Calculated properties

With HSE, we obtain for a (001) slab of NbTa₄Ge₃ in I4/mcm (slab thickness = 11.4 Å) a density of states N(E) averaged over approximately EF ± 0.2 eV of 0.344 states/eV per atom.